DFT results

crystal & space group & system & theory & remark & surface energy γ [J m-2] \\
\hline
trigonal HfTi$_2$C$_3$ & P$\bar{3}$m1, #164 & (10$\bar{1}$0) face, slab thickness = 10.9 Å & MACE-MPA-0 (machine-learned potential) & - & 3.69 \\
trigonal YScO$_3$ & P3m1, #156 & (11$\bar{2}$0) face, slab thickness = 5.3 Å & PBE & - & 1.31 \\
zinc-blende CdSe & F-43m & (110) surface, 6.5 Å film & PET-OMAD-S (machine-learned potential) & - & 0.37 \\
CoSn2 & I4/mcm & (101) surface, 8.2 Å film & PBE & doubtful: it includes the strain energy of another functional's geometry & 0.59 \\
monoclinic Sb$_4$SeTe$_5$ & C2/m, #12 & (010) face, slab thickness = 4.2 Å & PET-MAD-S 1.6 (machine-learned potential) & - & 0.15 \\
Cs2KRbS6 & Cm & (010) surface, 7.6 Å film & vdW-DF-cx & doubtful: it includes the strain energy of another functional's geometry & 0.39 \\
hexagonal HfMoN$_2$ & P$\bar{6}$m2, #187 & (11$\bar{2}$0) face, slab thickness = 8.9 Å & PBE & doubtful: it includes the strain energy of another functional's geometry & 1.36 \\
tetragonal WGeSi & I4mm, #107 & (110) face, slab thickness = 9.2 Å & PBEsol & - & 2.22 \\
tetragonal PdAu & P4/nmm, #129 & (110) face, slab thickness = 6.1 Å & SevenNet-l3i5 (machine-learned potential) & - & 1.16 \\
monoclinic TiTaGe$_2$Si$_2$ & C2, #5 & (100) face, slab thickness = 10.6 Å & PET-MAD-S 1.6 (machine-learned potential) & - & 1.80 \\
tetragonal TiZrO$_4$ & P$\bar{4}$2$_1$m, #113 & (100) face, slab thickness = 9.5 Å & vdW-DF-cx & doubtful: it includes the strain energy of another functional's geometry & 1.19 \\
HfZrO4 & P21 & (100) surface, 5.0 Å film & PBEsol & - & 1.70 \\
V2CB & P4/mmm & (110) surface, 4.2 Å film & CHGNet 0.3.0 (machine-learned potential) & - & 1.56 \\
AuCuSn2 & P-3m1 & (10-10) surface, 14.7 Å film & PBEsol & - & 0.82 \\
W2Mo & I4/mmm & (001) surface, 4.7 Å film & PBEsol & - & 4.51 \\
rhombohedral GaAlNP & R3m, #160 & (11$\bar{2}$0) face, slab thickness = 7.1 Å & PET-MAD-S 1.6 (machine-learned potential) & - & 0.60 \\
PdNiGe2 & P21/m & (010) surface, 5.3 Å film & MACE-MPA-0 (machine-learned potential) & - & 1.15 \\
MoNi3 & Pmmn & (100) surface, 4.2 Å film & MACE-MPA-0 (machine-learned potential) & - & 2.04 \\
hexagonal HfZrN$_2$ & P$\bar{6}$m2, #187 & (11$\bar{2}$0) face, slab thickness = 9.4 Å & PBE & doubtful: it includes the strain energy of another functional's geometry & 2.50 \\
fluorite-type LuH2 & Fm-3m & (110) surface, 14.2 Å film & PBE & - & 1.23 \\
TaN & P-62m & (10-10) surface, 16.6 Å film & PET-OMAD-S (machine-learned potential) & - & 2.49 \\
tetrataenite (NiFe) & - & (101) face, slab thickness = 12.3 Å & PBE & - & 2.17 \\
L12 Fe$_3$Ge & - & (111) face, slab thickness = 8.4 Å & r2SCAN & doubtful: it includes the strain energy of another functional's geometry & 1.75 \\
orthorhombic IrCo$_2$Ni & Pmmm, #47 & (110) face, slab thickness = 4.2 Å & CHGNet 0.3.0 (machine-learned potential) & not the ground state & 1.56 \\